Computed values

HSE06 hybrid DFT gives the fluorine-vacancy pair (Fᵢ–V(Si)) in c-Si (charge -1, spin 1, about C3v symmetry, nucleus: Si with 4 Si at 2.36 to 2.37 Å, 2.36 Å from the atom with the most spin, mean of 6 alike) (remark: rough, as it's sensitive to the k-mesh; the isotropic part lacks core polarization) a ²⁹Si A-tensor principal component of least magnitude of -3.16 MHz, a ²⁹Si principal hyperfine coupling constant (intermediate in magnitude) of -3.96 MHz and a largest-magnitude principal value of the ²⁹Si hyperfine tensor of -8.56 MHz.